compound; space group; case; theory; remark; result; lab value
a-InGaZnO (In:Ga:Zn = 4:2:3); -; O atom (neighbours In at 2.08 Å (which has 5 O), In at 2.11 Å (6 O), In at 2.15 Å (5 O)), defect-free, quenched sample 2, 1 eV broadening, energy scale calibrated to ZnO's measured peak; r²SCAN with a full core hole; "such values missed their lab check; a learned potential made the glass"; "onset of the O K-edge absorption (where the cross-section reaches 0.25 Mb) 531.09 eV; centroid of the O K-edge absorption (over 528 to 548 eV) 538.44 eV; peak energy of the O K-edge absorption (1st of 4 peaks) 532.6 eV; peak energy of the O K-edge absorption (2nd of 4 peaks) 535.3 eV; peak energy of the O K-edge absorption (3rd of 4 peaks) 539.4 eV; peak energy of the O K-edge absorption (4th of 4 peaks) 544.9 eV"; -
the coincidence interface of C54 TiSi2(001) with Ta-terminated WC-type TaN(0001); -; matched at 7:19 surface cells, rotated by 4.2°, TaN strained by -1.2% and -1.8%, with a the shortest axis and c the longest; GGA-PBEsol; "not checked against measurements; an idealized interface; its electronic or magnetic state is unsure"; work of cleaving inside the TiSi2, leaving its interfacial layer attached 3.29 J/m²; -
amorphous SiO2 with 4.1 Si-CH3 per nm²; -; "surface Si atom (bonded to 3 O, and to C of the adsorbate; 1.2 Å below the adsorbate-free surface's top heavy atom) beside reacted InMe3 (split into C2H6In (on O) and CH3 (on Si)), coverage 0.69 per nm²"; r²SCAN ΔSCF on r²SCAN+rVV10 geometries; "its lab check passed, but had no case like this; one small patch, and a learned potential made the glass; other products may be lower"; "core-level Si 2p3/2 binding energy (from the vacuum level of the adsorbate-free surface, calibrated to one measured line) 107.38 eV; core-level Si 2p3/2 binding-energy shift (relative to the substrate's own line) -0.71 eV; initial-state part of the Si 2p3/2 shift (relative to the substrate's own line) -0.73 eV; final-state (screening) part of the Si 2p3/2 shift (relative to the substrate's own line) 0.02 eV"; -
SiH2(NHtBu)2 adsorbed on β-Si3N4(0001) with 6.0 NH2 and 6.0 NH per nm²; -; coverage 0.67 per nm², intact; r²SCAN+rVV10; -; "net Bader charge on the adsorbate 0.00 e; vacuum level shift on adsorption 0.26 eV"; -
Ir; Fm-3m; I trapped at a vacancy, vacancies in equilibrium, under 1 bar each of HI and H2, if no compound forms; r²SCAN; not checked against measurements; "log10 of the solubility in I atoms per host atom (100 °C) -71.9; log10 of the solubility in I atoms per host atom (400 °C) -42.0; log10 of the solubility in I atoms per host atom (800 °C) -28.0"; -
CSi; P63mc; 1/3[1-100](0001) slip, in the glide set; PBEsol on r²SCAN geometries; not checked against measurements; "unstable stacking fault energy (relaxed only along the normal) 2990 mJ/m²; fault energy after the whole slip (relaxed only along the normal) -37.0 mJ/m²"; -
rutile TiO2 supercell (16 formula units) containing 1 oxygen vacancy and 2 Al substituting for Ti; -; lowest arrangement found, (101) film at 0% biaxial strain, space group Fmm2; LDA; "not checked against measurements; functionals give different space groups; for one orientation of the dopants"; "strain energy relative to the stress-free cell 0.0 meV per formula unit; mean in-plane stress (positive if tensile) 0.0 GPa"; -
Cu; Fm-3m; P on Cu's site at the 1/2⟨110⟩ 60° dislocation, Burgers vector 1/2⟨110⟩, line along ⟨110⟩, glide plane (111), one defect per 7.6 Å of line; GGA-PBEsol; -; "distance from P to its nearest atom (in the bulk) 2.51 Å; Löwdin charge of P (in the bulk) -0.87 e"; -
the aqueous cleavage of the Hf-N bond of Hf(OH)3-NHHf(OH)3 (a cluster model of the oxidised surface of a nitride of Hf) by OH⁻; -; 3 further explicit waters, etchant at 1 mol/L, hydrolysis; ωB97M-V/C-PCM//B3LYP-D4; "this method missed its lab check; the change with temperature is unreliable; the metal has fewer neighbors than in many solids, so may react far more easily than its film; the metal may hold too few waters; ωB97M-V's barriers on metals are below measured ones; forms with a further bridge, which can be much lower, were left out"; log10 of the Eyring rate per bond in s⁻¹ (80 °C, 1 mol/L of etchant) 6.1; -
amorphous In-Ga-Zn oxide (In:Ga:Zn = 4:1:1); -; "metal with a share of the trapped electrons at interstitial H (charge -1; with two electrons trapped on metals)"; r²SCAN ΔSCF; "not checked against measurements; a learned potential made the glass; without the cell's charged background, about 0.2 eV higher per unit of positive charge; some sites may ionize in a larger cell; some sites aren't minima in HSE06; most sites include a lasting rearrangement of the glass; most sites are probably less stable than at charge +1"; "core-level In 3d binding-energy shift (relative to its element's mean in the defect-free film, mean over 23 sites where that is In) -0.34 eV; core-level In 3d binding-energy shift (relative to its element's mean in the defect-free film, lowest of 23 sites where that is In) -0.73 eV; core-level In 3d binding-energy shift (relative to its element's mean in the defect-free film, highest of 23 sites where that is In) 0.17 eV; core-level In 3d binding-energy shift (relative to its element's mean in the defect-free film, mean over the 4 sites where it's bonded to 3 O) -0.16 eV; core-level In 3d binding-energy shift (relative to its element's mean in the defect-free film, mean over the 15 sites where it's bonded to 4 O) -0.38 eV; core-level In 3d binding-energy shift (relative to its element's mean in the defect-free film, mean over the 4 sites where it's bonded to 5 O) -0.37 eV"; -
breaking of the silicon-silicon bond in SiH2(OH)-SiH2F (a molecular model of silicon) by the OH⁻ ion in water; -; 3 further explicit waters, etchant at 1 mol/L, associative path; ωB97M-V/SMD//B3LYP-D4; this method missed its lab check; "gas-phase electronic part of the Gibbs energy barrier at 25 °C 31.6 kJ/mol; continuum solvation part of the Gibbs energy barrier at 25 °C 7.9 kJ/mol; zero-point part of the Gibbs energy barrier at 25 °C -1.1 kJ/mol; thermal enthalpy part of the Gibbs energy barrier at 25 °C -4.0 kJ/mol; entropic (-TΔS) part of the Gibbs energy barrier at 25 °C 9.1 kJ/mol"; -
TiN/RuAl(110) interface with a thin melt-quenched TiN layer on CsCl-type RuAl; -; layer of 44 atoms per nm², mean of 2 samples, 101 Å² surface cell; LAK + Boltzmann transport; "the same calculation in r2SCAN missed its lab check on pure metals; a learned potential made the layer; so thin a layer can crystallize, which makes the result depend on the cell"; "diffuseness 1 - p of electron scattering (share of drift momentum lost, 0 if specular) 0.586; added resistivity times thickness per surface of a thick film (averaged over current directions) 6.42 μΩ cm nm; added resistivity times thickness per surface of a thick film (current along [001]) 2.79 μΩ cm nm; added resistivity times thickness per surface of a thick film (current along [1-10]) 10.06 μΩ cm nm"; -
4-layer stack of BN in Ab Bc Ca Bc stacking; -; sites lettered from the bottom, anions in capitals; HSE06 on r²SCAN+rVV10 geometries; not checked against measurements; computed band gap 5.53 eV; -
zinc-blende Si0.5Ge0.5; -; C at an interstitial site, an ordered alloy, charge +1, spin 1/2, about C2v symmetry, nucleus: Ge with 1 C at 1.88 Å and 2 Si at 2.33 Å, 1.88 Å from the atom with the most spin; HSE06; "sensitive to the k-mesh; rough, as it's sensitive to the k-mesh; the isotropic part lacks core polarization"; "isotropic ⁷³Ge hyperfine coupling a 14.1 MHz; axial ⁷³Ge hyperfine coupling b (A∥ = a + 2b) 0.38 MHz"; -
Al3Ta(211) surface; I4/mmm; outer planes as cut: Al/Al/Al/Ta at depths of 0.0/0.4/0.8/1.3 Å, axes: 3.8 × 3.8 × 8.6 Å; rev-vdW-DF2; not checked against measurements; work function 4.34 eV; Al3Ta (phase not stated): work function = 3 eV (1500 K, approximate)
monoclinic ZrO2; P21/c; Cd on Zr's site, charge -2, atom: O with 2 Zr at 1.97 to 2.07 Å and 1 Cd at 2.20 Å, 2.2 Å from the defect; HSE06 ΔSCF on r²SCAN geometries; such values missed their lab check; "core-level O 1s binding-energy shift (relative to the same site in the perfect crystal) -0.85 eV; core-level O 1s binding-energy shift (relative to the mean over O's sites in the perfect crystal) -1.10 eV"; -